compound & case & method & remark & ΔG(separated reactants → adduct Int2) at 25 °C [kJ/mol] \\
\hline
Si–N scission of a water-solvated silicon nitride cluster (Si(NHSiH$_{3}$)$_{2}$F-NHSiH$_{3}$) by HF in combination with the H$_{3}$O⁺ cation & 3 additional explicit water molecules, 1 M preassociated etchant, associative pathway & LC-ωPBE-D3(BJ)/SMD//B3LYP-D4 & this method missed its lab check & -19.0 \\
aqueous reaction of the HF$_{2}$⁻ ion with SiF$_{3}$-OB(OH)$_{2}$ (a model cluster for borosilicate glass) that breaks the Si–O bond & associative attack at 1 molar etchant, with 3 more water molecules included explicitly & ωB97M-V/SMD//B3LYP-D4 & this method missed its lab check & -31.7 \\
Si–N bond-breaking reaction of water, assisted by H$_{3}$PO$_{4}$, with the SiF-NH corner unit of a silicon nitride model cage (Si$_{4}$(NH)$_{6}$, remaining corners bearing H) in aqueous medium & associative attack at 1 molar etchant, with 3 more water molecules included explicitly & ωB97M-V/SMD//B3LYP-D4 & this method missed its lab check & -22.1 \\